{"compound": "corundum (Al2O3)", "system": "pair made of a Ga-on-Al substitution and a N-on-O substitution, charge +4, C1 symmetry, atom: the defect's N, with 2 O and 2 Al as neighbours", "method": "r2SCAN", "largest wavenumber from the one-atom partial Hessian (rest of the lattice frozen) [cm⁻¹]": 839, "single-atom vibrational frequency along the axis of intermediate stiffness with all other atoms frozen [cm⁻¹]": 727, "lowest principal Einstein frequency of the atom with the rest of the lattice held fixed [cm⁻¹]": 453}
{"compound": "cubic Sc2O3", "space_group": "Ia-3", "system": "Al on Sc's site next to N on O's site, charge 0, C1 symmetry, atom: the defect's N, with 1 Al, 3 Sc and 2 O as neighbours", "method": "r2SCAN", "largest wavenumber from the one-atom partial Hessian (rest of the lattice frozen) [cm⁻¹]": 568, "single-atom vibrational frequency along the axis of intermediate stiffness with all other atoms frozen [cm⁻¹]": 430, "lowest principal Einstein frequency of the atom with the rest of the lattice held fixed [cm⁻¹]": 409}